Within r²SCAN, Zr2Cr2Si2C in C2/m (remark: metallic, and in good metals electrons carry most of the heat) is found to have a bulk over shear modulus of 1.66, a longitudinal sound speed of 6.95 km/s, a transverse sound speed of 4.02 km/s, a mean sound speed of 4.46 km/s, a Debye temperature of 545 K and a minimum lattice thermal conductivity of 1.4 W/(m K). CaIrAsO6 in P-31c was studied in r²SCAN, where its nearest neighbours (As–O) equals 1.84 Å, its nearest neighbours (Ir–O) equals 1.96 Å and its nearest neighbours (Ca–O) equals 2.38 Å. Within r²SCAN, Ca2PbPtO6 in P21/c is found to have a nearest neighbours (Pt–O) of 2.02 Å, a nearest neighbours (Pb–O) of 2.18 Å and a nearest neighbours (Ca–O) of 2.32 Å. silver gold telluride (Ag2AuTe2) in C2/m was studied in r²SCAN+rVV10, where its mean Bader charge (Ag) equals 0.15 e, its mean Bader charge (Au) equals -0.20 e and its mean Bader charge (Te) equals -0.05 e. Within r²SCAN, ErRu2Ge2 in I4/mmm is found to have an interband ε2 (0.5 eV) of 28, an interband ε2 (0.75 eV) of 36, an interband ε2 (1 eV) of 20, an interband ε2 (1.25 eV) of 14, an interband ε2 (1.5 eV) of 10 and an interband ε2 (2 eV) of 16. Y6AuTe3Se2 in C2/m was studied in r²SCAN+rVV10, where its volume equals 27 Å³/atom. Within r²SCAN, lanthanum iridium germanide (LaIr6Ge4) in P-6m2 is found to have a states at the Fermi level of 0.32 per eV per atom. Within r²SCAN, V4MoMn5 in P4/mmm is found to have a shear modulus of 72.7 GPa, a Young's modulus of 174 GPa, a Poisson ratio of 0.20, a density of 7.14 g/cm³, a hydrostatic bulk modulus of 96.5 GPa and a universal anisotropy index of 0.08.